DFT results

the gas-phase ligand exchange GeCl4 + GeH4 → GeHCl3 + GeH3Cl by ωB97X-D3(BJ) → Ge–Cl bond distance (reacting bond, first reactant) 2.11 Å, Mayer bond order (MBO) of the reactive Ge–Cl bond in the first reactant 1.12, Ge Hirshfeld charge (first reactant) 0.42 e, reacting Ge-H bond distance in reactant 2 1.53 Å, Mayer bond order of the reacting Ge-H bond in the second reactant 0.96, Hirshfeld charge of the germanium atom in the second reactant 0.24 e
the transition state of the gas-phase ligand exchange MoOCl4 + GeH4 → MoH(O)Cl3 + GeH3Cl, singlet path by ωB97X-D3(BJ) → bond-forming Ge···Cl distance 2.59 Å, Mayer bond order of the incipient Ge···Cl bond 0.38